{"compound": "clean Pt(111)", "system": "ordered monolayer of the phosphonic acid C6H7O3P (R-PO(OH)2 → RPO3H* + ½ H2, R = phenyl), 4.28 molecules per nm², 2 per cell", "method": "optB88-vdW on rev-vdW-DF2 geometries", "remark": "not checked against measurements", "energy change per molecule on reaction of the gas with the uncoated surface (negative if energy is released) [eV]": -1.35}
{"compound": "bare WC(0001), ending in W", "system": "ordered monolayer of the amine C8H19N (R-NH2 → RNH2*, R = octyl), 4.55 molecules per nm², 1 per cell", "method": "BEEF-vdW on rev-vdW-DF2 geometries", "remark": "not checked against measurements", "energy change per molecule on reaction of the gas with the uncoated surface (negative if energy is released) [eV]": -1.31, "work function of the bare surface [eV]": 5.09}
{"compound": "clean Ag(111)", "system": "ordered monolayer of the carboxylic acid C7H6O2 (R-COOH → RCOO* + ½ H2, R = phenyl), 3.97 molecules per nm², 2 per cell", "method": "optB88-vdW on rev-vdW-DF2 geometries", "remark": "not checked against measurements", "energy change per molecule on reaction of the gas with the uncoated surface (negative if energy is released) [eV]": -0.80}
{"compound": "bare GaN(10-10)", "system": "ordered monolayer of the sulfonic acid C12H26O3S (R-SO3H → RSO3* + H*, R = dodecyl, H* on a surface anion), 2.43 molecules per nm², 2 per cell", "method": "optB88-vdW on rev-vdW-DF2 geometries", "remark": "not checked against measurements", "energy change per molecule on reaction of the gas with the uncoated surface (negative if energy is released) [eV]": -5.15}